| Crystal | Symmetry | Case | Method | Remark | Result |
|---|---|---|---|---|---|
| rhombohedral aluminum fluoride | - | Nb incorporated on the Al sublattice (NbAl) | r²SCAN | the spin is unsure | no. of unpaired electrons for defect charge +2 0.0; no. of unpaired electrons for defect charge +1 1; no. of unpaired electrons for defect charge 0 2; no. of unpaired electrons for defect charge -1 3; m_loc(Nb), q = +1, PAW-sphere projection 0.82 μB; m_loc(Nb), q = 0, PAW-sphere projection 1.61 μB |
| MgZn7Se8 | F-43m | Sc on Mg's site, an ordered alloy | r²SCAN | - | no. of unpaired electrons for defect charge +1 0.0; no. of unpaired electrons for defect charge 0 1 |
| lead zirconate | Pbam, orthorhombic | Re incorporated on the Pb sublattice (RePb), on the 4h site with 8 O neighbours at a mean 2.73 Å | r²SCAN | the spin is unsure | no. of unpaired electrons for defect charge -2 1; no. of unpaired electrons for defect charge -3 0.0; m_loc(Re), q = +4, PAW-sphere projection 0.79 μB; m_loc(Re), q = +3, PAW-sphere projection 1.61 μB; m_loc(Re), q = +2, PAW-sphere projection 2.46 μB; m_loc(Re), q = 0, PAW-sphere projection 2.40 μB |
| Ta3N5 | Cmcm | Cd on Ta's site, on the 8f site with 6 N neighbours at a mean 2.09 Å | r²SCAN | - | no. of unpaired electrons for defect charge +3 0.0; no. of unpaired electrons for defect charge 0 1; no. of unpaired electrons for defect charge -1 0.0; no. of unpaired electrons for defect charge -3 0.0 |
| rhombohedral BaTiO3 | R3m | Pt on Ba's site | r²SCAN | the spin is unsure | no. of unpaired electrons for defect charge +5 1; no. of unpaired electrons for defect charge +4 0.0; no. of unpaired electrons for defect charge +2 0.0; no. of unpaired electrons for defect charge +1 1; no. of unpaired electrons for defect charge 0 0.0 |
| normal spinel magnesium aluminate | - | Pt interstitial (Pt(i)) | r²SCAN | the spin is unsure; a lower state may be missing | no. of unpaired electrons for defect charge +2 0.0; no. of unpaired electrons for defect charge +1 1; no. of unpaired electrons for defect charge 0 0.0; m_loc(Pt), q = +1, PAW-sphere projection 0.64 μB |
| B3 aluminum phosphide | - | I incorporated on the P sublattice (IP) | r²SCAN | - | no. of unpaired electrons for defect charge +2 0.0; no. of unpaired electrons for defect charge +1 1; no. of unpaired electrons for defect charge 0 0.0; m_loc(I), q = +1, PAW-sphere projection 0.00 μB |
| rhombohedral lanthanum aluminate | - | Zr incorporated on the La sublattice (ZrLa) | r²SCAN | the spin is unsure | no. of unpaired electrons for defect charge +1 0.0; no. of unpaired electrons for defect charge 0 1; m_loc(Zr), q = 0, PAW-sphere projection 0.63 μB |
| Bi3SbTe6 | R-3m, rhombohedral | Mn interstitial (Mn(i)), an ordered alloy | r²SCAN+rVV10 | a lower state may be missing | no. of unpaired electrons for defect charge +2 5; m_loc(Mn), q = +2, PAW-sphere projection 4.30 μB |
| InAl3P4 | P-43m, cubic | Sr incorporated on the Al sublattice (SrAl), an ordered alloy | r²SCAN | - | no. of unpaired electrons for defect charge 0 1; no. of unpaired electrons for defect charge -1 0.0; m_loc(Sr), q = 0, PAW-sphere projection 0.04 μB |
| cubic strontium titanate | - | vanadium incorporated on the Sr sublattice | r²SCAN | - | no. of unpaired electrons for defect charge +3 0.0; no. of unpaired electrons for defect charge +2 1; no. of unpaired electrons for defect charge +1 2; no. of unpaired electrons for defect charge 0 3; m_loc(V), q = +2, PAW-sphere projection 0.99 μB; m_loc(V), q = +1, PAW-sphere projection 1.85 μB |
| zinc-blende CdTe | F-43m | Rh on Cd's site | r²SCAN+rVV10 | the spin is unsure | no. of unpaired electrons for defect charge +2 1; no. of unpaired electrons for defect charge 0 3; no. of unpaired electrons for defect charge -1 2; m_loc(Rh), q = +2, PAW-sphere projection 0.58 μB; m_loc(Rh), q = 0, PAW-sphere projection 1.68 μB; m_loc(Rh), q = -1, PAW-sphere projection 1.30 μB |
| cubic lanthanum oxide | - | Ta incorporated on the La sublattice (TaLa), on the 24d site with 6 O neighbours at a mean 2.45 Å | r²SCAN | a lower state may be missing; the spin is unsure | no. of unpaired electrons for defect charge +2 0.0 |
| Al7BN8 | Cm, monoclinic | Pt interstitial (Pt(i)), an ordered alloy | r²SCAN | the spin is unsure; a lower state may be missing | no. of unpaired electrons for defect charge +4 0.0; no. of unpaired electrons for defect charge +2 0.0; no. of unpaired electrons for defect charge +1 1; no. of unpaired electrons for defect charge 0 0.0; no. of unpaired electrons for defect charge -2 0.0; m_loc(Pt), q = +1, PAW-sphere projection 0.47 μB |
| 2H-MoTe2 | P63/mmc | Mg on Mo's site | r²SCAN+rVV10 | the spin is unsure | no. of unpaired electrons for defect charge +1 1; no. of unpaired electrons for defect charge -2 2; m_loc(Mg), q = +1, PAW-sphere projection 0.00 μB; m_loc(Mg), q = -2, PAW-sphere projection 0.00 μB |
| ζ-niobium pentoxide | - | Co interstitial (Co(i)) | r²SCAN | a lower state may be missing | no. of unpaired electrons for defect charge +7 2; no. of unpaired electrons for defect charge +5 2; no. of unpaired electrons for defect charge +4 1; no. of unpaired electrons for defect charge +3 0.0; no. of unpaired electrons for defect charge +2 3; no. of unpaired electrons for defect charge +1 2 |
| wurtzite indium nitride | - | Sr incorporated on the In sublattice (SrIn) | r²SCAN | - | no. of unpaired electrons for defect charge 0 1; no. of unpaired electrons for defect charge -1 0.0; m_loc(Sr), q = 0, PAW-sphere projection 0.05 μB |
| 3R-MoS2 | R3m | Au on Mo's site | r²SCAN+rVV10 | the spin is unsure | no. of unpaired electrons for defect charge -2 1; m_loc(Au), q = -2, PAW-sphere projection 0.03 μB |
| 1T-hafnium disulfide | P-3m1, trigonal | Re incorporated on the Hf sublattice (ReHf) | r²SCAN+rVV10 | the spin is unsure | no. of unpaired electrons for defect charge +2 1; no. of unpaired electrons for defect charge +1 2; no. of unpaired electrons for defect charge 0 3; no. of unpaired electrons for defect charge -1 2; no. of unpaired electrons for defect charge -2 1; m_loc(Re), q = +2, PAW-sphere projection 1.15 μB |
| tetragonal PbTiO3 | P4mm | Ir on Ti's site | r²SCAN | the spin is unsure; a lower state may be missing | no. of unpaired electrons for defect charge -3 0.0 |
| ferroelectric lithium niobate | - | Cd incorporated on the Li sublattice (CdLi) | r²SCAN | - | no. of unpaired electrons for defect charge +1 0.0; no. of unpaired electrons for defect charge 0 1 |
| Aurivillius-phase strontium bismuth tantalate | Cmc2_1, orthorhombic | Sn incorporated on the Ta sublattice (SnTa) | r²SCAN | - | no. of unpaired electrons for defect charge +1 0.0; no. of unpaired electrons for defect charge 0 1; no. of unpaired electrons for defect charge -1 0.0 |
| MgZnO2 | Pmc2_1, orthorhombic | Re incorporated on the Zn sublattice (ReZn), an ordered alloy | r²SCAN | the spin is unsure | no. of unpaired electrons for defect charge +4 1; no. of unpaired electrons for defect charge +3 2; no. of unpaired electrons for defect charge +2 1; no. of unpaired electrons for defect charge 0 3; m_loc(Re), q = +4, PAW-sphere projection 0.79 μB; m_loc(Re), q = +3, PAW-sphere projection 1.60 μB |